{"formula": "Ta3Co5", "sg": "Cmmm, orthorhombic", "case": "uniaxial strain ∥ [010]: -3.6%", "xc": "EAM (force field)", "remark": "doubtful: it relaxed to a cell whose proportions differ from the given one's by over 8%", "energy difference ΔE with respect to the unstrained lattice [meV/atom]": 4.879, "uniaxial stress (+ tensile, − compressive) [GPa]": -3.298}
{"formula": "C6H6BFO2", "sg": "P21/c, monoclinic", "case": "(010)-plane biaxial strain: +2%", "xc": "r²SCAN+D3(BJ)", "energy difference ΔE with respect to the unstrained lattice [meV/atom]": 0.756, "direction-averaged in-plane stress σ_ip (positive for tension) [GPa]": 0.604}
{"formula": "Zr2Ti2CN3", "sg": "R3m, rhombohedral", "case": "+2.4% axial strain along [0001] at fixed cross-section", "xc": "CHGNet 0.3.0 (machine-learned potential)", "energy difference ΔE with respect to the unstrained lattice [meV/atom]": 5.448, "uniaxial stress (+ tensile, − compressive) [GPa]": 6.367}
{"formula": "Al4Se4TeS", "sg": "Pmm2, orthorhombic", "case": "(100)-plane biaxial strain: +3%", "xc": "r²SCAN", "energy difference ΔE with respect to the unstrained lattice [meV/atom]": 10.04, "direction-averaged in-plane stress σ_ip (positive for tension) [GPa]": 1.876}
{"formula": "SrNi2P2", "sg": "I4/mmm, tetragonal", "case": "(110)-plane biaxial strain: +2.4%", "xc": "SevenNet-l3i5 (machine-learned potential)", "energy difference ΔE with respect to the unstrained lattice [meV/atom]": 4.242, "direction-averaged in-plane stress σ_ip (positive for tension) [GPa]": 1.636}
{"formula": "Sn7S2Se2Te3", "sg": "R-3m", "case": "+2.4% biaxial strain in the (0001) plane", "xc": "GGA-PBEsol", "energy difference ΔE with respect to the unstrained lattice [meV/atom]": 7.145, "direction-averaged in-plane stress σ_ip (positive for tension) [GPa]": 1.734}
{"formula": "Cu5SnSi", "sg": "P4/mmm, tetragonal", "case": "uniaxial strain ∥ [110]: -2%", "xc": "PET-OMat-S (machine-learned potential)", "energy difference ΔE with respect to the unstrained lattice [meV/atom]": 1.132, "uniaxial stress (+ tensile, − compressive) [GPa]": -1.391}
{"formula": "C2H12Ga2N2", "sg": "P21/c, monoclinic", "case": "applied [001]–[010] shear of +0.75%", "xc": "r²SCAN+D3(BJ)", "energy difference ΔE with respect to the unstrained lattice [meV/atom]": 0.064, "shearing stress [GPa]": 0.034}
{"formula": "Cd5Hg2Te7", "sg": "R3m, rhombohedral", "case": "under biaxial strain of +3% in the (0001) plane, other dimensions fixed", "xc": "GGA-PBEsol", "energy difference ΔE with respect to the unstrained lattice [meV/atom]": 16.40, "direction-averaged in-plane stress σ_ip (positive for tension) [GPa]": 2.506}
{"formula": "V3PtB4", "sg": "Pmmm, orthorhombic", "case": "(001)-plane biaxial strain: +1.5%", "xc": "PET-OMAD-S (machine-learned potential)", "energy difference ΔE with respect to the unstrained lattice [meV/atom]": 5.956, "direction-averaged in-plane stress σ_ip (positive for tension) [GPa]": 6.341}
{"formula": "Cu3ZnAl2", "sg": "Imma, orthorhombic", "case": "(001)-plane biaxial strain: -2.4%", "xc": "MACE-MPA-0 (machine-learned potential)", "energy difference ΔE with respect to the unstrained lattice [meV/atom]": 10.94, "direction-averaged in-plane stress σ_ip (positive for tension) [GPa]": -5.896}
{"formula": "Ta2Ir5RuGe4", "sg": "I4/mmm, tetragonal", "case": "(001)-plane biaxial strain: +1.6%", "xc": "HSE", "remark": "doubtful", "energy difference ΔE with respect to the unstrained lattice [meV/atom]": 11.08}